Calculated properties

NiAgC₄N₄ (space group Cmcm) was studied in r²SCAN+rVV10, where its average volume per atom equals 15.8 Å³ per atom.